Rb3Na2AgF9 (C2/m); DFT-r2SCAN; main component Vzz of the EFG tensor at Na -0.17 ×10²¹ V/m²; EFG asymmetry parameter η at the Na site 0.02; magnitude of e²qQ/h at the Na site 0.434 MHz; maximum sodium nuclear quadrupole resonance (NQR) frequency 0.217 MHz; main component Vzz of the EFG tensor at Ag -13.2 ×10²¹ V/m²; EFG asymmetry parameter η at the Ag site 0.01
Mg5PtIn (P4/mmm); DFT-r2SCAN; main component Vzz of the EFG tensor at In -3.14 ×10²¹ V/m²; EFG asymmetry parameter η at the In site 0.00; magnitude of e²qQ/h at the In site 58.6 MHz; maximum indium nuclear quadrupole resonance (NQR) frequency 9.77 MHz